DFT results

Crystal, Space group, System, Theory, Remark, Result
rhombohedral Y₂RuNi₃, No. 166, -, r²SCAN, -, density of states within about 0.2 eV of the Fermi energy 0.834 states/eV per atom
cubic HfPdPb, No. 216, -, GGA-PBEsol, -, G_VRH 53.45 GPa; VRH-averaged elastic modulus E 140.6 GPa; elastic modulus C11 185.5 GPa; elastic modulus C12 96.98 GPa; elastic modulus C44 60.64 GPa
trigonal Hf₂SSe₂Te, No. 156, +0.75% uniaxial strain parallel to [112̄0], r2SCAN+D3(BJ), -, density of states within about 0.2 eV of the Fermi energy 0.168 states/eV per atom; energy difference ΔE with respect to the unstrained lattice 0.469 meV atom⁻¹; axial stress under uniaxial loading (tensile positive) 0.814 GPa
cubic W₅Mo₃, No. 229, -, LDA, doubtful, density of states within about 0.2 eV of the Fermi energy 0.499 states/eV per atom
monoclinic AlGa₃P₂Sb₂, No. 6, -, GGA-PBEsol, -, bulk modulus B_0 66 GPa
Al2NP, P3m1, -, LDA, -, bulk modulus B_0 122 GPa
rhombohedral BaPdCuGa, No. 160, -, PET-MAD-S 1.6 (machine-learned potential), without LO-TO splitting, ω_max(Γ) 201 cm^-1
orthorhombic PdNiSi₂, No. 31, -, GGA-PBEsol, -, minimum optical phonon frequency ω_min at the Γ point (imaginary modes negative) 109.5 cm^-1; EPC constant λ 0.292; mean free path of electrons at 300 K 10.62 nm
tetragonal Cu₂AuSbSe₄, No. 121, -, LAK, -, density of states within about 0.4 eV of the Fermi energy 0.261 states/eV per atom
trigonal TiNbNi₂Zn₂, No. 164, -2% uniaxial strain parallel to [11̄00], PET-OMat-S (machine-learned potential), without LO-TO splitting, ω_max(Γ) 312 cm^-1
Al4As3Bi, P-43m, on the lattice of Ga4As3Bi, GAM, -, computed electronic band gap 0.24 eV
rhombohedral LuInB₂O₆, No. 148, -, rSCAN, doubtful: it includes the strain energy of another functional's geometry, mixing energy relative to LuBO₃ and InBO₃ in the R3̄c structure -0.313 meV atom⁻¹